At the PBE+D3(BJ) level, Sb₂SeTe₂ (space group Pm) shows a lattice constant a of 7.257 Å, a lattice constant b of 4.190 Å, a lattice constant c of 10.08 Å, a density of 6.445 g/cm³, a mean distance to the nearest neighbour of 2.945 Å and a β of the conventional cell of 103.9 °.

According to PBE, HfC (space group P6₃/mmc) has a lattice constant a of 3.850 Å and a lattice constant c of 4.633 Å.

At the PBE level, the point defect Se(Br) in Ti₂PBr (space group P6̄m2) (under +2% of biaxial strain in the (0001) plane (on the ordered crystal's own axes), 25% Se) shows a lattice constant a of 3.415 Å, a lattice constant c of 6.838 Å, a mean distance from the doped site to its 6 nearest neighbours of 2.691 Å and a change in volume per atom of -2.030 %.

At the PBE+D3(BJ) level, the point defect P(S) (site 3 of 3) in ordered MoS₁.₅Se₀.₅ (space group Pmn2₁) (8.33% P) shows a lattice constant a of 3.192 Å, a lattice constant b of 12.04 Å, a lattice constant c of 5.522 Å, a mean distance from the doped site to its 3 nearest neighbours of 2.415 Å and a change in volume per atom of -1.289 %.

According to r2SCAN, Mg₃S₂Se (space group R3) has a lattice constant a of 7.075 Å and a lattice constant c of 19.69 Å.

At the PBEsol level, a two-dimensional structure of FeSe (remark: doubtful) shows a lattice constant a of 3.618 Å and a height between the outermost atoms of 2.766 Å.

According to r2SCAN, In2Al4P3As3 (space group Cm) has a lattice constant a of 13.37 Å, a lattice constant b of 4.042 Å and a lattice constant c of 11.45 Å.

At the PBE level, the point defect Zn(In) in chalcopyrite InCuS₂ (1 in 8) shows a lattice constant a of 5.535 Å, a lattice constant c of 11.21 Å, a mean distance from the doped site to its 4 nearest neighbours of 2.381 Å and a change in volume per atom of -1.786 %.